r2SCAN+rVV10 predicts that Td-WTe2 has a density of 9.23 g/cm³, an energy above competing phases of -72 meV/atom, a cohesive energy of 4.58 eV/atom and a states at Fermi level of 0.13 per eV per atom. Experimentally, it has a density of 9.51 g/cm³ (orthorhombic).